First-principles data

crystal & case & method & remark & Ge 2p core-electron binding energy shift (ΔCEBE) relative to the pristine lattice [eV] \\
\hline
germanium (Ge) & (Fᵢ + S_{Ge}) complex, at the measured lattice, charge -1, atom: Ge with 1 F at 1.85 Å and 3 Ge at 2.42 to 2.47 Å, 1.8 Å from the defect & PBEsol ΔSCF on r²SCAN geometries & such values missed their lab check; one k-point can split like atoms by about 0.3 eV & 0.25 \\